Simulation summary

Task: estimate the LAK on r²SCAN geometries result for an O atom (bonded to 3 Ga; to 2 Ga without the defect; 3.65 Å from the defect) at interstitial H (charge -1; as a hydroxyl; nearest metals Ga at 2.5 Å, Ga at 2.5 Å, Ga at 2.6 Å, Ga at 2.7 Å and Ga at 2.7 Å) in amorphous Ga2O3 (a-Ga2O3) (remark: such values missed their lab check; a learned potential made the glass; metals trap two of the electrons, and in HSE06 such forms are almost never as stable as charge +1; includes a lasting rearrangement of the glass).
Answer: ¹⁷O quadrupole coupling constant (C_Q) 4.53 MHz